Within transition-state theory on r²SCAN+rVV10, an isolated O adatom on the bare NiAl(110) surface (remark: this method missed its lab check on barriers) is found to have a hopping rate per path in the easiest direction at 25 °C of 0.00027 s⁻¹, a hopping rate per path in the easiest direction at 100 °C of 0.56 s⁻¹, a hopping rate per path in the easiest direction at 250 °C of 3300 s⁻¹ and a hopping rate per path in the easiest direction at 400 °C of 420000 s⁻¹. Lu on Si's site paired with interstitial Si in LuSi (Cmcm) (lowest such form found) was studied in PBEsol + dilute-defect thermodynamics with r²SCAN vibrations (remark: not checked against measurements), where its lg cd at thermal equilibrium, 400 °C, stoichiometric material, cd per lattice site equals -44.2, its log10 of the equilibrium defect concentration per lattice site at 400 °C with 0.2 at.% excess Lu equals -30.4 and its log10 of the equilibrium defect concentration per lattice site at 400 °C with 0.2 at.% excess Si equals -51.5. the reactant complex of the gas-phase protolysis In(NH2)Cl2 + NH3 → In(NH2)2Cl + HCl (singlet) was studied in ωB97X-D3(BJ), where its H-Cl internuclear distance for the bond formed in going from reactants to products equals 3.16 Å and its H-Cl MBO (bond formed on reaction) equals 0.00. An O atom (neighbours Ga at 1.90 Å (which has 4 O), In at 2.13 Å (5 O), In at 2.23 Å (6 O), In at 2.43 Å (6 O)) in InGaZnO₄ (amorphous, low density, 4.75 g/cm³) (defect-free, quenched sample 8, rearranged to a lower form, 1 eV broadening, energy scale calibrated to ZnO's measured peak) was studied in LAK with a full core hole on r²SCAN geometries (remark: not checked against measurements; a learned potential made the glass), where its absolute height of the 1st of 3 peaks in the oxygen K-edge absorption spectrum equals 1.09 Mb, its O K-edge absorption cross section at the 2nd of 3 peaks equals 0.54 Mb and its σ_peak (O K-edge XAS, peak 3 of 3) equals 0.47 Mb.